First-principles data

Co$_{3}$S$_{4}$ (cobalt(II,III) sulfide) (I4$_{1}$/amd) was studied in r²SCAN, where its density of states within about 0.4 eV of the Fermi level equals 0.661 states/eV per atom.
Ti$_{2}$NbN$_{3}$ (I4/mmm) was studied in PET-OMat-S (machine-learned potential), where its elastic constant C44 equals 99.04 GPa, its Poisson's ratio (Hill average) equals 0.289, its longitudinal speed of sound in a polycrystal equals 8.477 km/s, its transverse speed of sound in a polycrystal equals 4.619 km/s and its elastic Debye temperature equals 708.4 K.